Computed values

PET-OMat-S (machine-learned potential) run on tetragonal HfZrO4 (I-4m2) (remark: without LO-TO splitting) finished: top zone-centre optical mode = 621 cm^-1
DFT-PBE run on orthorhombic Pd2GeSi (Pmn2_1) (remark: without LO-TO splitting) finished: top zone-centre optical mode = 347 cm^-1
DFT-PBEsol run on monoclinic SnSi2O6 (C2) (remark: without LO-TO splitting) finished: top zone-centre optical mode = 1060 cm^-1
MACE-MPA-0 (machine-learned potential) run on monoclinic Ta3NiSi4 (Pm) (remark: without LO-TO splitting) finished: top zone-centre optical mode = 442 cm^-1
DFT-r2SCAN run on rock-salt SrS, +1% axial strain in the [001] direction (remark: without LO-TO splitting) finished: top zone-centre optical mode = 187 cm^-1 [measured: unstrained SrS (Fm-3m): zone-centre TO phonon = 185 cm⁻¹]
revPBE run on cubic Li2CdSn (Fm-3m) (remark: without LO-TO splitting) finished: top zone-centre optical mode = 285 cm^-1
MACE-MPA-0 (machine-learned potential) run on tetragonal SbSi2TaO8 (I-4m2) (remark: without LO-TO splitting) finished: top zone-centre optical mode = 962 cm^-1
PET-OMat-S (machine-learned potential) run on trigonal Ru2PtNi (P3m1) (remark: without LO-TO splitting) finished: top zone-centre optical mode = 271 cm^-1